crystal; theory; remark; thermochemical onset at 0 K [eV]
gas-phase dissociative electron attachment e⁻ + SeMe(SMe) → SeMe⁻ + SMe; PBE0-D3(BJ)//ωB97X-D3(BJ); not checked against measurements; 0.76